{"compound": "HgSnS2", "space_group": "Amm2", "method": "HSE06 hybrid DFT", "remark": "doubtful: it includes the strain energy of another functional's geometry", "enthalpy of formation [eV atom⁻¹]": -0.10}
{"compound": "SnPtS4", "space_group": "P-4m2", "method": "TPSS", "remark": "doubtful: it includes the strain energy of another functional's geometry", "enthalpy of formation [eV atom⁻¹]": -0.39}
{"compound": "Ti2WRuN4", "space_group": "P-6m2", "method": "r²SCAN-L", "enthalpy of formation [eV atom⁻¹]": -0.80}
{"compound": "Sc4CoCu3", "space_group": "Pmm2", "method": "MACE-MPA-0 (machine-learned potential)", "enthalpy of formation [eV atom⁻¹]": -0.27}